First-principles data

At the SOGGA level, B_C (site 1 of 2) in TaNb2CN2 (P3m1, No. 156) (1 in every 8 substituted) shows an electronic density of states near the Fermi level (within about 0.4 eV) of 0.330 states/eV per atom.
At the HISS level, Ta4SnC2As (P-6m2, No. 187) shows a theoretical energy band gap of 0.0 eV.
At the PBEsol level, the (100) facet of SrMg2InSn (I4mm, No. 107) (4.7 Å thin film) shows a theoretical energy band gap of 0.0 eV.
According to PET-OMAD-S (machine-learned potential), Mg5Zr3Ta (Imm2, No. 44) has a transverse acoustic velocity vT in polycrystalline form of 2.322 km s⁻¹ and a Debye temperature (elastic) of 277.2 K.
According to vdW-DF3-opt2, GaAl3P2As2 (Amm2, No. 38) has an atomic volume of 22 Å³ per atom.
At the PET-MAD-S 1.6 (machine-learned potential) level, V4AuAsN2 (P-6m2, No. 187) shows an elastic tensor component C44 of 99.93 GPa, a νH of 0.329, a polycrystalline P-wave velocity of 5.589 km s⁻¹, a transverse acoustic velocity vT in polycrystalline form of 2.824 km s⁻¹ and a Debye temperature (elastic) of 412.1 K.
At the HSE06 level, Sb_P (site 2 of 4) in In7AlP4As4 (Cm, No. 8) (1 in every 12 substituted) shows a theoretical largest spacing between adjacent energy levels near the Fermi level of 0.901 eV and a theoretical occupied-unoccupied gap of 0.901 eV.
At the r²SCAN level, Se_O in ScCuOS (R-3m, No. 166) (1 in every 8 substituted) shows a ΔE_sub of 5.2 eV.